Calculated properties

Task: estimate the HSE06 result for the (11-20) face of trigonal CdHgS2 (P3m1) (4.1 Å thin film).
Answer: calculated electronic band gap 2.73 eV

Q: What does r2SCAN give for MnNiN2 (I-42d)?
A: The calculated electronic band gap is 0.00 eV.

Q: What does PBEsol give for orthorhombic In2Al5GaSb2As6 (Fmm2)?
A: The calculated electronic band gap is 0.58 eV.

Task: estimate the optB88-vdW result for orthorhombic TiTa2NbO8 (Pmm2) (remark: doubtful: it relaxed to a cell whose proportions differ from the given one's by over 8%).
Answer: calculated electronic band gap 0.00 eV

Q: What does HSE06 give for rhombohedral Sn4SO7 (R3)?
A: The calculated electronic band gap is 1.39 eV.

Task: estimate the r2SCAN result for orthorhombic TaNb5Ru6 (Immm).
Answer: calculated electronic band gap 0.00 eV

Task: estimate the PBEsol result for the (100) face of orthorhombic Nb3AsP2 (Fdd2) (3.6 Å thin film) (remark: doubtful: the gap is so narrow that the bands may be crossed or inverted).
Answer: calculated electronic band gap 0.12 eV

Q: What does HSE06 give for monoclinic Zn5Hg3Se4Te4 (Cm)?
A: The calculated electronic band gap is 0.57 eV.

Q: What does PBEsol give for the (110) face of tetragonal TiTa4Mn5 (P4/mmm) (8.5 Å thin film)?
A: The calculated electronic band gap is 0.00 eV.

Q: What does HSE06 give for the (101) face of tetragonal Hf5AlPb2 (I4/mcm) (7.4 Å thin film)?
A: The calculated electronic band gap is 0.00 eV.

Task: estimate the HSE06 result for the (100) face of tetragonal CaRh2GaSi (P4/nmm) (4.1 Å thin film).
Answer: calculated electronic band gap 0.00 eV

Task: estimate the HSE06 result for trigonal LaAuAs (P3m1).
Answer: calculated electronic band gap 0.00 eV